First-principles data

crystal	space group	case	theory	remark	result
Cd2MgTe3	Cmc2_1, #36	-1.5% [001] uniaxial strain	GGA-PBEsol	doubtful	mean electronic relative permittivity 7.295; long-wavelength refractive index (mean over directions) 2.701
Sn2SSeTe2	P3m1, #156	-	LDA	-	density of states within about 0.2 eV of the Fermi level 0.300 states/eV per atom
Al3Cu3NbW	P4mm, #99	-	GGA-PBEsol	-	density of states within about 0.2 eV of the Fermi level 0.623 states/eV per atom; shear modulus (Hill average) 68.59 GPa; Young's modulus (Hill average) 179.6 GPa; elastic constant C11 210.7 GPa; elastic constant C12 148.6 GPa; elastic constant C13 120.8 GPa
AgNiIr10	I4/mmm, #139	-	PET-OMat-S (machine-learned potential)	-	volume 14.5 Å³ per atom
La2Fe2MnRhSi4	C222	-	PBEsol+DMFT	-	largest lasting moment of a d shell in the paramagnet 0.898 μB; largest instantaneous moment of a d shell 2.132 μB; mass enhancement of the quasiparticles 1.578
CdRb2Cs2P2	R-3m, #166	with the lattice vectors of Cs2K2CdP2	SCAN+rVV10	-	calculated smallest direct gap 1.241 eV
YGe3	Cmcm, #63	+0.8% equibiaxial strain in (010)	r²SCAN	-	lowest optical phonon at the zone centre (negative if imaginary) 46.43 cm⁻¹
Li2AuCl	Fm-3m	-	HSEsol	-	calculated smallest direct gap 1.091 eV
RuPbTeO6	P312, #149	+2% equibiaxial strain in (0001)	GGA-PBEsol	-	volume 14.4 Å³ per atom
Heusler Fe2MnSi	-	-	HSE	-	density of states within about 0.2 eV of the Fermi level 0.659 states/eV per atom; spin polarisation near the Fermi level -60.34 %; largest spin moment on one atom 3.411 μB
Pt2Ir	P-3m1, #164	-	HSE	-	volume 14.7 Å³ per atom
AgCaSrAs	F-43m, #216	with the lattice vectors of SrCaAgSb	evGW0@r2SCAN	doubtful: the gap is so narrow that the bands may be crossed or inverted	calculated smallest direct gap 0.079 eV
Ga3InAsSb3	Cm, #8	pressurized to 6 GPa	HSE	-	calculated band gap 0.00 eV
Al4MgSr	P6/mmm, #191	+1% [11-20] uniaxial strain	rVV10	-	density of states within about 0.2 eV of the Fermi level 0.518 states/eV per atom
SnPdLu	P-62m, #189	-	HSE	-	density of states within about 0.2 eV of the Fermi level 0.278 states/eV per atom
Au2Sc3Mg3	P-62m, #189	-	r²SCAN	-	formation energy -0.49 eV per atom